Calculated properties

formula, case, functional, remark, "ΔE_B(O 1s, initial state) with respect to the pristine-film O average [eV]", initial-state chemical shift of the O 1s XPS binding energy from the same atom's defect-free value [eV]
amorphous InGaZnO4 of low density (5.24 g/cm³), "O atom (bonded to 2 In and 1 Ga; 2.33 Å from the defect) at an O vacancy (charge +2; the missing O was bonded to 2 In and 2 Zn; nearest metals In at 2.4 Å, Zn at 2.4 Å, Zn at 2.5 Å, In at 2.7 Å and Ga at 3.4 Å)", r2SCAN meta-GGA, "not checked against measurements; a learned potential made the glass; without the cell's charged background, about 0.2 eV higher per unit of positive charge; with the core hole its sign may differ", 0.50, 0.42
"In-Ga-Zn oxide (amorphous, 3:1:2 metal atomic ratio)", "O atom (bonded to 2 Ga and 1 Zn; 2.56 Å from the defect) at an O vacancy holding two H (charge 0; as two H on metals; the missing O was bonded to 2 In and 1 Ga; nearest metals In at 1.8 Å, Ga at 2.1 Å, In at 2.4 Å, Ga at 3.1 Å and Zn at 3.4 Å)", r2SCAN meta-GGA, not checked against measurements; a learned potential made the glass; includes a lasting rearrangement of the glass; with the core hole its sign may differ, 0.03, -0.07
amorphous indium-gallium oxide (3:1 In:Ga), "O atom (bonded to 4 In; 2.63 Å from the defect) at an O vacancy holding one H (charge -1; as H on metal; the missing O was bonded to 3 In and 1 Ga; nearest metals In at 2.0 Å, Ga at 2.1 Å, In at 2.5 Å, In at 3.3 Å and In at 3.6 Å)", r2SCAN meta-GGA, "not checked against measurements; a learned potential made the glass; it may ionize in a larger cell; metals trap two of the electrons, and in HSE06 such forms are almost never as stable as charge +1; includes a lasting rearrangement of the glass; without the cell's charged background, about 0.2 eV higher per unit of positive charge; with the core hole its sign may differ", 0.49, 0.45
amorphous indium-zinc oxide (1:3 In:Zn), "O atom (bonded to 2 In and 2 Zn; 2.75 Å from the defect) at an O vacancy holding one H (charge +1; as H on metal; the missing O was bonded to 2 In and 1 Zn; nearest metals Zn at 1.8 Å, In at 2.1 Å, Zn at 2.7 Å, In at 2.7 Å and Zn at 2.9 Å)", r2SCAN meta-GGA, "not checked against measurements; a learned potential made the glass; includes a lasting rearrangement of the glass; without the cell's charged background, about 0.2 eV higher per unit of positive charge; with the core hole its sign may differ", -0.12, -0.11
amorphous In-Ga oxide (In:Ga = 1:5), "O atom (bonded to 1 In and 2 Ga; 2.27 Å from the defect) at interstitial H (charge +1; as a hydroxyl; nearest metals Ga at 2.5 Å, Ga at 2.5 Å, Ga at 2.7 Å, Ga at 2.8 Å and Ga at 3.1 Å)", r2SCAN meta-GGA, "not checked against measurements; a learned potential made the glass; without the cell's charged background, about 0.2 eV higher per unit of positive charge; with the core hole its sign may differ", 0.83, 0.26
"In-Ga-Zn oxide (amorphous, 3:1:1 metal atomic ratio)", "O atom (bonded to 1 In, 1 Ga and 2 Zn; 2.91 Å from the defect) at an O vacancy holding one H (charge +1; as H on metal; the missing O was bonded to 3 In and 1 Ga; nearest metals Ga at 1.7 Å, In at 2.3 Å, In at 2.6 Å, In at 2.7 Å and In at 3.3 Å)", r2SCAN meta-GGA, "not checked against measurements; a learned potential made the glass; without the cell's charged background, about 0.2 eV higher per unit of positive charge; with the core hole its sign may differ", 0.02, 0.03
"In-Ga-Zn oxide (amorphous, 4:1:1 metal atomic ratio)", "O atom (of a hydroxyl; neighbours Ga at 1.96 Å (which has 4 O), In at 2.28 Å (5 O), In at 2.35 Å (5 O); H at 0.972 Å; 0.97 Å from the defect) at interstitial H (charge +1; as a hydroxyl; nearest metals Ga at 2.4 Å, In at 2.7 Å, In at 2.7 Å, Ga at 2.9 Å and Ga at 3.1 Å)", r2SCAN meta-GGA, "not checked against measurements; a learned potential made the glass; without the cell's charged background, about 0.2 eV higher per unit of positive charge; with the core hole its sign may differ", 1.61, 1.94
"In-Ga-Zn oxide (amorphous, 1:3:2 metal atomic ratio)", "O atom (bonded to 1 In, 1 Ga and 2 Zn; 2.91 Å from the defect) at interstitial H (charge -1; as a hydroxyl; nearest metals Ga at 2.4 Å, Zn at 2.7 Å, Ga at 2.9 Å, In at 3.1 Å and In at 3.2 Å)", r2SCAN meta-GGA, "not checked against measurements; a learned potential made the glass; metals trap two of the electrons, and in HSE06 such forms are almost never as stable as charge +1; includes a lasting rearrangement of the glass; without the cell's charged background, about 0.2 eV higher per unit of positive charge; with the core hole its sign may differ", -0.41, -0.17